{"formula": "In2PBr", "sg": "#160", "xc": "PBE+D3(BJ)", "lowest ω_opt(Γ) (< 0 if imaginary) [1/cm]": 19.90}
{"formula": "rubidium lead fluoride (RbPbF3)", "sg": "#221", "case": "under 2 GPa", "xc": "PET-OMat-S (machine-learned potential)", "lowest ω_opt(Γ) (< 0 if imaginary) [1/cm]": -75.44}